DFT results

At the PBEsol level, CaO3 in Aea2, No. 41 shows an effective mass of electrons of 1.41 m₀.
At the LDA level, HgCa2SSe2 in Cmc2_1, No. 36 shows a hole conductivity effective mass (directional harmonic mean) of 0.936 m₀.
According to HSE06, PtTaGe in P2_1/m, No. 11 (remark: without LO-TO splitting) has a top zone-centre optical mode of 253 1/cm.
At the r²SCAN level, Rh3ScB2 in P6/mmm, No. 191 (applied [0001]–[1-100] shear of +4.5%) (remark: without LO-TO splitting) shows a top zone-centre optical mode of 659 1/cm.